{"compound": "wurtzite ZnO", "space_group": "P63mc", "system": "Pd on Zn's site, charge -1, spin 1/2, about Cs symmetry, nucleus: Zn with 4 O at 1.97 to 1.98 Å, 5.05 Å from the atom with the most spin", "method": "r²SCAN on HSE06 geometries", "quadrupole coupling eQVzz/h of ⁶⁷Zn [MHz]": 1.34, "net spin on the atom (in its Voronoi cell) [electrons]": 0.003}